Calculated properties

## monoclinic In6S7 (001) covered by tetragonal TeO2 (100)
r2SCAN+rVV10 results
work of separation: 0.289 J/m²
minimum interfacial distance: 2.20 Å
interface dipole barrier: -0.922 eV

## tetragonal Bi2O2Se (103) covered by perovskite KTaO3 (110)
r2SCAN+rVV10 results
work of separation: 1.13 J/m²
minimum interfacial distance: 1.92 Å
interface dipole barrier: -0.640 eV

## 4H SiC (10-10) covered by rhombohedral Ga3PO7 (11-20)
r2SCAN+rVV10 results
work of separation: 2.89 J/m²
minimum interfacial distance: 1.62 Å
interface dipole barrier: -0.614 eV

## half-Heusler LiZnP (110) covered by tetragonal ZnSiAs2 (101)
r2SCAN+rVV10 results
work of separation: 0.730 J/m²
minimum interfacial distance: 2.32 Å
interface dipole barrier: 0.643 eV